Computed values

With PBEsol + Boltzmann transport with a constant mean free path, we obtain for Pd5HgAs (P4/mmm) (r2SCAN structure) (remark: not checked against measurements) a transverse ordinary magnetoresistance Δρ/ρ_0 (three-axis mean, B × mean free path = 100 T·nm) of 1.7 %, a transverse ordinary magnetoresistance Δρ/ρ_0 (three-axis mean, B × mean free path = 1000 T·nm) of 43 %, a longitudinal orbital MR ratio [ρ(B) − ρ(0)]/ρ(0) at Bℓ = 100 T nm, three-axis mean of 0.75 % and a longitudinal orbital MR ratio [ρ(B) − ρ(0)]/ρ(0) at Bℓ = 1000 T nm, three-axis mean of 18 %.

With r2SCAN + spin-orbit coupling + Boltzmann transport with a constant mean free path, we obtain for Rh3Se8 (R-3) (r2SCAN structure) (remark: not checked against measurements) a transverse ordinary magnetoresistance Δρ/ρ_0 (three-axis mean, B × mean free path = 100 T·nm) of 0.62 %, a transverse ordinary magnetoresistance Δρ/ρ_0 (three-axis mean, B × mean free path = 1000 T·nm) of 31 %, a longitudinal orbital MR ratio [ρ(B) − ρ(0)]/ρ(0) at Bℓ = 100 T nm, three-axis mean of 0.42 % and a longitudinal orbital MR ratio [ρ(B) − ρ(0)]/ρ(0) at Bℓ = 1000 T nm, three-axis mean of 12 %.

Calculations on LuZn3 (Pnma) (r2SCAN structure, axes b < a < c) with LAK + Boltzmann transport with a constant mean free path (remark: not checked against measurements) yield a transverse ordinary magnetoresistance Δρ/ρ_0 (three-axis mean, B × mean free path = 100 T·nm) of 2.9 %, a transverse ordinary magnetoresistance Δρ/ρ_0 (three-axis mean, B × mean free path = 1000 T·nm) of 56 %, a longitudinal orbital MR ratio [ρ(B) − ρ(0)]/ρ(0) at Bℓ = 100 T nm, three-axis mean of 0.89 % and a longitudinal orbital MR ratio [ρ(B) − ρ(0)]/ρ(0) at Bℓ = 1000 T nm, three-axis mean of 15 %.

Calculations on La3Ni2B2N3 (I4/mmm) (r2SCAN structure) with LAK + Boltzmann transport with a constant mean free path (remark: not checked against measurements) yield a transverse ordinary magnetoresistance Δρ/ρ_0 (three-axis mean, B × mean free path = 100 T·nm) of 2.2 %, a transverse ordinary magnetoresistance Δρ/ρ_0 (three-axis mean, B × mean free path = 1000 T·nm) of 61 %, a longitudinal orbital MR ratio [ρ(B) − ρ(0)]/ρ(0) at Bℓ = 100 T nm, three-axis mean of 0.94 % and a longitudinal orbital MR ratio [ρ(B) − ρ(0)]/ρ(0) at Bℓ = 1000 T nm, three-axis mean of 20 %.

Calculations on AgMo6Se8 (R-3) (r2SCAN structure) with LAK + Boltzmann transport with a constant mean free path (remark: not checked against measurements) yield a transverse ordinary magnetoresistance Δρ/ρ_0 (three-axis mean, B × mean free path = 100 T·nm) of 1.5 %, a transverse ordinary magnetoresistance Δρ/ρ_0 (three-axis mean, B × mean free path = 1000 T·nm) of 51 %, a longitudinal orbital MR ratio [ρ(B) − ρ(0)]/ρ(0) at Bℓ = 100 T nm, three-axis mean of 0.97 % and a longitudinal orbital MR ratio [ρ(B) − ρ(0)]/ρ(0) at Bℓ = 1000 T nm, three-axis mean of 25 %.

With r2SCAN + spin-orbit coupling + Boltzmann transport with a constant mean free path, we obtain for ScIrGe (Pnma) (r2SCAN structure, axes b < a < c) (remark: not checked against measurements) a transverse ordinary magnetoresistance Δρ/ρ_0 (three-axis mean, B × mean free path = 100 T·nm) of 1.4 %, a transverse ordinary magnetoresistance Δρ/ρ_0 (three-axis mean, B × mean free path = 1000 T·nm) of 50 %, a longitudinal orbital MR ratio [ρ(B) − ρ(0)]/ρ(0) at Bℓ = 100 T nm, three-axis mean of 0.33 % and a longitudinal orbital MR ratio [ρ(B) − ρ(0)]/ρ(0) at Bℓ = 1000 T nm, three-axis mean of 8.1 %.

Calculations on LaIr3 (R-3m) (r2SCAN structure) with LAK + Boltzmann transport with a constant mean free path (remark: not checked against measurements) yield a transverse ordinary magnetoresistance Δρ/ρ_0 (three-axis mean, B × mean free path = 100 T·nm) of 3.6 %, a transverse ordinary magnetoresistance Δρ/ρ_0 (three-axis mean, B × mean free path = 1000 T·nm) of 80 %, a longitudinal orbital MR ratio [ρ(B) − ρ(0)]/ρ(0) at Bℓ = 100 T nm, three-axis mean of 1.8 % and a longitudinal orbital MR ratio [ρ(B) − ρ(0)]/ρ(0) at Bℓ = 1000 T nm, three-axis mean of 30 %.

With LAK + Boltzmann transport with a constant mean free path, we obtain for PtTl2 (I4/mcm) (r2SCAN structure) (remark: not checked against measurements) a transverse ordinary magnetoresistance Δρ/ρ_0 (three-axis mean, B × mean free path = 100 T·nm) of 3.0 %, a transverse ordinary magnetoresistance Δρ/ρ_0 (three-axis mean, B × mean free path = 1000 T·nm) of 80 %, a longitudinal orbital MR ratio [ρ(B) − ρ(0)]/ρ(0) at Bℓ = 100 T nm, three-axis mean of 1.6 % and a longitudinal orbital MR ratio [ρ(B) − ρ(0)]/ρ(0) at Bℓ = 1000 T nm, three-axis mean of 24 %.

Calculations on Heusler Ni2CuSn (r2SCAN structure) with r2SCAN + Boltzmann transport with a constant mean free path (remark: not checked against measurements; the lattice has imaginary phonons at 295 K in one or more functionals) yield a transverse ordinary magnetoresistance Δρ/ρ_0 (three-axis mean, B × mean free path = 100 T·nm) of 0.60 %, a transverse ordinary magnetoresistance Δρ/ρ_0 (three-axis mean, B × mean free path = 1000 T·nm) of 16 %, a longitudinal orbital MR ratio [ρ(B) − ρ(0)]/ρ(0) at Bℓ = 100 T nm, three-axis mean of 0.14 % and a longitudinal orbital MR ratio [ρ(B) − ρ(0)]/ρ(0) at Bℓ = 1000 T nm, three-axis mean of 4.7 %.

With HSE06 + Boltzmann transport with a constant mean free path, we obtain for Ni5Ga3 (Cmmm) (r2SCAN structure, axes c < a < b) (remark: not checked against measurements) a transverse ordinary magnetoresistance Δρ/ρ_0 (three-axis mean, B × mean free path = 100 T·nm) of 1.2 %, a transverse ordinary magnetoresistance Δρ/ρ_0 (three-axis mean, B × mean free path = 1000 T·nm) of 29 %, a longitudinal orbital MR ratio [ρ(B) − ρ(0)]/ρ(0) at Bℓ = 100 T nm, three-axis mean of 0.51 % and a longitudinal orbital MR ratio [ρ(B) − ρ(0)]/ρ(0) at Bℓ = 1000 T nm, three-axis mean of 13 %.

Calculations on TaNiB2 (Pnma) (r2SCAN structure, axes b < a < c) with HSE06 + Boltzmann transport with a constant mean free path (remark: not checked against measurements) yield a transverse ordinary magnetoresistance Δρ/ρ_0 (three-axis mean, B × mean free path = 100 T·nm) of 1.8 %, a transverse ordinary magnetoresistance Δρ/ρ_0 (three-axis mean, B × mean free path = 1000 T·nm) of 37 %, a longitudinal orbital MR ratio [ρ(B) − ρ(0)]/ρ(0) at Bℓ = 100 T nm, three-axis mean of 0.71 % and a longitudinal orbital MR ratio [ρ(B) − ρ(0)]/ρ(0) at Bℓ = 1000 T nm, three-axis mean of 15 %.

Calculations on LiZrSe2 (P-3m1) (r2SCAN structure) with r2SCAN + Boltzmann transport with a constant mean free path (remark: not checked against measurements; the lattice has imaginary phonons at 295 K in one or more functionals) yield a transverse ordinary magnetoresistance Δρ/ρ_0 (three-axis mean, B × mean free path = 100 T·nm) of 0.33 %, a transverse ordinary magnetoresistance Δρ/ρ_0 (three-axis mean, B × mean free path = 1000 T·nm) of 18 %, a longitudinal orbital MR ratio [ρ(B) − ρ(0)]/ρ(0) at Bℓ = 100 T nm, three-axis mean of 0.12 % and a longitudinal orbital MR ratio [ρ(B) − ρ(0)]/ρ(0) at Bℓ = 1000 T nm, three-axis mean of 8.7 %.

With r2SCAN + spin-orbit coupling + Boltzmann transport with a constant mean free path, we obtain for Li2AuTl (F-43m) (r2SCAN structure) (remark: not checked against measurements; the lattice has imaginary phonons at 295 K in one or more functionals) a transverse ordinary magnetoresistance Δρ/ρ_0 (three-axis mean, B × mean free path = 100 T·nm) of 0.24 %, a transverse ordinary magnetoresistance Δρ/ρ_0 (three-axis mean, B × mean free path = 1000 T·nm) of 15 %, a longitudinal orbital MR ratio [ρ(B) − ρ(0)]/ρ(0) at Bℓ = 100 T nm, three-axis mean of 0.16 % and a longitudinal orbital MR ratio [ρ(B) − ρ(0)]/ρ(0) at Bℓ = 1000 T nm, three-axis mean of 9.6 %.

With r2SCAN + Boltzmann transport with a constant mean free path, we obtain for BaAl2 (Fd-3m) (r2SCAN structure) (remark: not checked against measurements) a transverse ordinary magnetoresistance Δρ/ρ_0 (three-axis mean, B × mean free path = 100 T·nm) of 1.3 %, a transverse ordinary magnetoresistance Δρ/ρ_0 (three-axis mean, B × mean free path = 1000 T·nm) of 41 %, a longitudinal orbital MR ratio [ρ(B) − ρ(0)]/ρ(0) at Bℓ = 100 T nm, three-axis mean of 0.47 % and a longitudinal orbital MR ratio [ρ(B) − ρ(0)]/ρ(0) at Bℓ = 1000 T nm, three-axis mean of 7.6 %.

With r2SCAN + Boltzmann transport with a constant mean free path, we obtain for Zr2Au (I4/mmm) (r2SCAN structure) (remark: not checked against measurements; the lattice has imaginary phonons at 295 K in one or more functionals) a transverse ordinary magnetoresistance Δρ/ρ_0 (three-axis mean, B × mean free path = 100 T·nm) of 1.1 %, a transverse ordinary magnetoresistance Δρ/ρ_0 (three-axis mean, B × mean free path = 1000 T·nm) of 33 %, a longitudinal orbital MR ratio [ρ(B) − ρ(0)]/ρ(0) at Bℓ = 100 T nm, three-axis mean of 0.72 % and a longitudinal orbital MR ratio [ρ(B) − ρ(0)]/ρ(0) at Bℓ = 1000 T nm, three-axis mean of 16 %.

Calculations on Pt2Al (Pmma) (r2SCAN structure, axes b < c < a) with HSE06 + Boltzmann transport with a constant mean free path (remark: not checked against measurements) yield a transverse ordinary magnetoresistance Δρ/ρ_0 (three-axis mean, B × mean free path = 100 T·nm) of 3.5 %, a transverse ordinary magnetoresistance Δρ/ρ_0 (three-axis mean, B × mean free path = 1000 T·nm) of 100 %, a longitudinal orbital MR ratio [ρ(B) − ρ(0)]/ρ(0) at Bℓ = 100 T nm, three-axis mean of 1.1 % and a longitudinal orbital MR ratio [ρ(B) − ρ(0)]/ρ(0) at Bℓ = 1000 T nm, three-axis mean of 16 %.

With PBEsol + Boltzmann transport with a constant mean free path, we obtain for La2Ni2Zn (Immm) (r2SCAN structure, axes a < b < c) (remark: not checked against measurements) a transverse ordinary magnetoresistance Δρ/ρ_0 (three-axis mean, B × mean free path = 100 T·nm) of 2.5 %, a transverse ordinary magnetoresistance Δρ/ρ_0 (three-axis mean, B × mean free path = 1000 T·nm) of 60 %, a longitudinal orbital MR ratio [ρ(B) − ρ(0)]/ρ(0) at Bℓ = 100 T nm, three-axis mean of 0.98 % and a longitudinal orbital MR ratio [ρ(B) − ρ(0)]/ρ(0) at Bℓ = 1000 T nm, three-axis mean of 24 %.

Calculations on Ni2TaGa (Fm-3m) (r2SCAN structure) with HSE06 + Boltzmann transport with a constant mean free path (remark: not checked against measurements; the lattice has imaginary phonons at 295 K in one or more functionals) yield a transverse ordinary magnetoresistance Δρ/ρ_0 (three-axis mean, B × mean free path = 100 T·nm) of 0.63 %, a transverse ordinary magnetoresistance Δρ/ρ_0 (three-axis mean, B × mean free path = 1000 T·nm) of 38 %, a longitudinal orbital MR ratio [ρ(B) − ρ(0)]/ρ(0) at Bℓ = 100 T nm, three-axis mean of 0.19 % and a longitudinal orbital MR ratio [ρ(B) − ρ(0)]/ρ(0) at Bℓ = 1000 T nm, three-axis mean of 3.3 %.

Calculations on LuB12 (Fm-3m) (r2SCAN structure) with LAK + Boltzmann transport with a constant mean free path (remark: not checked against measurements) yield a transverse ordinary magnetoresistance Δρ/ρ_0 (three-axis mean, B × mean free path = 100 T·nm) of 0.32 %, a transverse ordinary magnetoresistance Δρ/ρ_0 (three-axis mean, B × mean free path = 1000 T·nm) of 14 %, a longitudinal orbital MR ratio [ρ(B) − ρ(0)]/ρ(0) at Bℓ = 100 T nm, three-axis mean of 0.15 % and a longitudinal orbital MR ratio [ρ(B) − ρ(0)]/ρ(0) at Bℓ = 1000 T nm, three-axis mean of 5.3 %.

With r2SCAN + Boltzmann transport with a constant mean free path, we obtain for KCu4As2 (R-3m) (r2SCAN structure) (remark: not checked against measurements) a transverse ordinary magnetoresistance Δρ/ρ_0 (three-axis mean, B × mean free path = 100 T·nm) of 1.2 %, a transverse ordinary magnetoresistance Δρ/ρ_0 (three-axis mean, B × mean free path = 1000 T·nm) of 44 %, a longitudinal orbital MR ratio [ρ(B) − ρ(0)]/ρ(0) at Bℓ = 100 T nm, three-axis mean of 1.0 % and a longitudinal orbital MR ratio [ρ(B) − ρ(0)]/ρ(0) at Bℓ = 1000 T nm, three-axis mean of 15 %.

With r2SCAN + spin-orbit coupling + Boltzmann transport with a constant mean free path, we obtain for La3In4Ge (I4/mcm) (r2SCAN structure) (remark: not checked against measurements) a transverse ordinary magnetoresistance Δρ/ρ_0 (three-axis mean, B × mean free path = 100 T·nm) of 5.7 %, a transverse ordinary magnetoresistance Δρ/ρ_0 (three-axis mean, B × mean free path = 1000 T·nm) of 110 %, a longitudinal orbital MR ratio [ρ(B) − ρ(0)]/ρ(0) at Bℓ = 100 T nm, three-axis mean of 3.2 % and a longitudinal orbital MR ratio [ρ(B) − ρ(0)]/ρ(0) at Bℓ = 1000 T nm, three-axis mean of 41 %.

Calculations on Sr2PbGe2 (Cmmm) (r2SCAN structure, axes a < c < b) with r2SCAN + spin-orbit coupling + Boltzmann transport with a constant mean free path (remark: not checked against measurements) yield a transverse ordinary magnetoresistance Δρ/ρ_0 (three-axis mean, B × mean free path = 100 T·nm) of 1.4 %, a transverse ordinary magnetoresistance Δρ/ρ_0 (three-axis mean, B × mean free path = 1000 T·nm) of 41 %, a longitudinal orbital MR ratio [ρ(B) − ρ(0)]/ρ(0) at Bℓ = 100 T nm, three-axis mean of 0.19 % and a longitudinal orbital MR ratio [ρ(B) − ρ(0)]/ρ(0) at Bℓ = 1000 T nm, three-axis mean of 5.6 %.

Calculations on Ti2GeC MAX phase (P63/mmc) (r2SCAN structure) with r2SCAN + Boltzmann transport with a constant mean free path (remark: not checked against measurements) yield a transverse ordinary magnetoresistance Δρ/ρ_0 (three-axis mean, B × mean free path = 100 T·nm) of 0.81 %, a transverse ordinary magnetoresistance Δρ/ρ_0 (three-axis mean, B × mean free path = 1000 T·nm) of 22 %, a longitudinal orbital MR ratio [ρ(B) − ρ(0)]/ρ(0) at Bℓ = 100 T nm, three-axis mean of 0.25 % and a longitudinal orbital MR ratio [ρ(B) − ρ(0)]/ρ(0) at Bℓ = 1000 T nm, three-axis mean of 6.2 %.

Calculations on BaPtCd2 (Cmcm) (r2SCAN structure, axes a < c < b) with r2SCAN + Boltzmann transport with a constant mean free path (remark: not checked against measurements) yield a transverse ordinary magnetoresistance Δρ/ρ_0 (three-axis mean, B × mean free path = 100 T·nm) of 3.1 %, a transverse ordinary magnetoresistance Δρ/ρ_0 (three-axis mean, B × mean free path = 1000 T·nm) of 72 %, a longitudinal orbital MR ratio [ρ(B) − ρ(0)]/ρ(0) at Bℓ = 100 T nm, three-axis mean of 1.5 % and a longitudinal orbital MR ratio [ρ(B) − ρ(0)]/ρ(0) at Bℓ = 1000 T nm, three-axis mean of 24 %.

With PBEsol + Boltzmann transport with a constant mean free path, we obtain for LuZn12 (I4/mmm) (r2SCAN structure) (remark: not checked against measurements) a transverse ordinary magnetoresistance Δρ/ρ_0 (three-axis mean, B × mean free path = 100 T·nm) of 3.2 %, a transverse ordinary magnetoresistance Δρ/ρ_0 (three-axis mean, B × mean free path = 1000 T·nm) of 76 %, a longitudinal orbital MR ratio [ρ(B) − ρ(0)]/ρ(0) at Bℓ = 100 T nm, three-axis mean of 2.0 % and a longitudinal orbital MR ratio [ρ(B) − ρ(0)]/ρ(0) at Bℓ = 1000 T nm, three-axis mean of 32 %.

Calculations on BaPdSb2 (Cmcm) (r2SCAN structure, axes a < c < b) with r2SCAN + spin-orbit coupling + Boltzmann transport with a constant mean free path (remark: not checked against measurements; without dispersion, so weakly bound layers or chains may lie too far apart) yield a transverse ordinary magnetoresistance Δρ/ρ_0 (three-axis mean, B × mean free path = 100 T·nm) of 3.0 %, a transverse ordinary magnetoresistance Δρ/ρ_0 (three-axis mean, B × mean free path = 1000 T·nm) of 62 %, a longitudinal orbital MR ratio [ρ(B) − ρ(0)]/ρ(0) at Bℓ = 100 T nm, three-axis mean of 1.3 % and a longitudinal orbital MR ratio [ρ(B) − ρ(0)]/ρ(0) at Bℓ = 1000 T nm, three-axis mean of 22 %.

Calculations on Hf2Hg (I4/mmm) (r2SCAN structure) with r2SCAN + Boltzmann transport with a constant mean free path (remark: not checked against measurements; the lattice has imaginary phonons at 295 K in one or more functionals) yield a transverse ordinary magnetoresistance Δρ/ρ_0 (three-axis mean, B × mean free path = 100 T·nm) of 0.79 %, a transverse ordinary magnetoresistance Δρ/ρ_0 (three-axis mean, B × mean free path = 1000 T·nm) of 31 %, a longitudinal orbital MR ratio [ρ(B) − ρ(0)]/ρ(0) at Bℓ = 100 T nm, three-axis mean of 0.23 % and a longitudinal orbital MR ratio [ρ(B) − ρ(0)]/ρ(0) at Bℓ = 1000 T nm, three-axis mean of 7.8 %.

Calculations on Lu2NiSn6 (Cmmm) (r2SCAN structure, axes a < c < b) with r2SCAN + Boltzmann transport with a constant mean free path (remark: not checked against measurements) yield a transverse ordinary magnetoresistance Δρ/ρ_0 (three-axis mean, B × mean free path = 100 T·nm) of 3.1 %, a transverse ordinary magnetoresistance Δρ/ρ_0 (three-axis mean, B × mean free path = 1000 T·nm) of 78 %, a longitudinal orbital MR ratio [ρ(B) − ρ(0)]/ρ(0) at Bℓ = 100 T nm, three-axis mean of 1.4 % and a longitudinal orbital MR ratio [ρ(B) − ρ(0)]/ρ(0) at Bℓ = 1000 T nm, three-axis mean of 22 %.

Calculations on La3Pt2 (R-3) (r2SCAN structure) with r2SCAN + spin-orbit coupling + Boltzmann transport with a constant mean free path (remark: not checked against measurements) yield a transverse ordinary magnetoresistance Δρ/ρ_0 (three-axis mean, B × mean free path = 100 T·nm) of 5.6 %, a transverse ordinary magnetoresistance Δρ/ρ_0 (three-axis mean, B × mean free path = 1000 T·nm) of 120 %, a longitudinal orbital MR ratio [ρ(B) − ρ(0)]/ρ(0) at Bℓ = 100 T nm, three-axis mean of 3.0 % and a longitudinal orbital MR ratio [ρ(B) − ρ(0)]/ρ(0) at Bℓ = 1000 T nm, three-axis mean of 52 %.

Calculations on tetragonal LaPt2Ge2 (r2SCAN structure) with r2SCAN + spin-orbit coupling + Boltzmann transport with a constant mean free path (remark: not checked against measurements) yield a transverse ordinary magnetoresistance Δρ/ρ_0 (three-axis mean, B × mean free path = 100 T·nm) of 1.9 %, a transverse ordinary magnetoresistance Δρ/ρ_0 (three-axis mean, B × mean free path = 1000 T·nm) of 54 %, a longitudinal orbital MR ratio [ρ(B) − ρ(0)]/ρ(0) at Bℓ = 100 T nm, three-axis mean of 0.57 % and a longitudinal orbital MR ratio [ρ(B) − ρ(0)]/ρ(0) at Bℓ = 1000 T nm, three-axis mean of 12 %.

With LAK + Boltzmann transport with a constant mean free path, we obtain for IrSn4 (Ccce) (r2SCAN structure, axes c < a < b) (remark: not checked against measurements) a transverse ordinary magnetoresistance Δρ/ρ_0 (three-axis mean, B × mean free path = 100 T·nm) of 2.7 %, a transverse ordinary magnetoresistance Δρ/ρ_0 (three-axis mean, B × mean free path = 1000 T·nm) of 53 %, a longitudinal orbital MR ratio [ρ(B) − ρ(0)]/ρ(0) at Bℓ = 100 T nm, three-axis mean of 1.4 % and a longitudinal orbital MR ratio [ρ(B) − ρ(0)]/ρ(0) at Bℓ = 1000 T nm, three-axis mean of 18 %.

With r2SCAN + Boltzmann transport with a constant mean free path, we obtain for Li2AgGe (R-3m) (r2SCAN structure) (remark: not checked against measurements) a transverse ordinary magnetoresistance Δρ/ρ_0 (three-axis mean, B × mean free path = 100 T·nm) of 1.7 %, a transverse ordinary magnetoresistance Δρ/ρ_0 (three-axis mean, B × mean free path = 1000 T·nm) of 56 %, a longitudinal orbital MR ratio [ρ(B) − ρ(0)]/ρ(0) at Bℓ = 100 T nm, three-axis mean of 1.3 % and a longitudinal orbital MR ratio [ρ(B) − ρ(0)]/ρ(0) at Bℓ = 1000 T nm, three-axis mean of 20 %.